DFT results

compound; case; method; remark; dTS(As–O) of the bond formed in the reaction [Å]; dTS(H–Al) of the bond formed in the reaction [Å]; dTS(As–H) of the bond cleaved in the reaction [Å]; lower bound on the imaginary frequency of the transition state [cm⁻¹]
amorphous Al2O3 with 7.2 OH per nm²; reaction AsH3 → AsH2* + H*, 1.11 nm² cell; r2SCAN+rVV10; "one patch of a glass that a learned potential made; the slab has a lower form"; 2.11; 1.74; 1.92; 270